Computed values

crystal & symmetry & theory & remark & intrinsic a-axis conductivity normalised by the relaxation time τ at 300 K [×10¹⁸ per Ω m s] & intrinsic a-axis conductivity normalised by the relaxation time τ at 600 K [×10¹⁸ per Ω m s] & intrinsic a-axis conductivity normalised by the relaxation time τ at 900 K [×10¹⁸ per Ω m s] & c-axis electrical conductivity per relaxation time σ/τ of the undoped material at 300 K [×10¹⁸ per Ω m s] & c-axis electrical conductivity per relaxation time σ/τ of the undoped material at 600 K [×10¹⁸ per Ω m s] & c-axis electrical conductivity per relaxation time σ/τ of the undoped material at 900 K [×10¹⁸ per Ω m s] \\
\hline
CdO & P3m1 & r2SCAN with spin–orbit coupling & The undoped crystal's own electrons and holes change the coefficient by 10 μV/K or more up to 10¹⁹ per cm³ at 300 K, up to 10²⁰ at 600 K and up to 10²⁰ at 900 K, and the second set's often at heavier doping and lower temperature too. Those values, of which some even have their sign reversed, hang on the gap, and on giving electrons and holes the same relaxation time. r2SCAN usually makes a gap too narrow. HSE06 gives these bands a gap of 1.04 eV & 0.23 & 1.2 & 2.8 & 0.17 & 1.0 & 2.2 \\